r²SCAN+rVV10 gives the 119Sn Mössbauer parameters of Sn$_2$HgAg$_2$Br$_6$ (P$\bar{1}$) a Sn IS vs. CaSnO$_3$ or SnO$_2$ of 3.85 mm/s, a Mössbauer quadrupole splitting of tin of 0.79 mm/s, a zz component of the Sn electric-field-gradient tensor in its principal axis system of -9.01 ×10²¹ V/m² and a Sn-site field-gradient asymmetry parameter of 0.57.